{"formula": "the fcc Cu(111) / bcc W(110) junction", "case": "listed from the bottom up, matched at 9:7 surface cells, strained by up to 1.3%, each crystal's close-packed rows turned from the last one's by 7°", "xc": "r2SCAN meta-GGA", "remark": "an idealized interface", "net sheet charge density of the lower Cu (Bader partitioning) [e/nm²]": -2.1, "net charge per unit area of the top W from Bader analysis [e/nm²]": 2.1}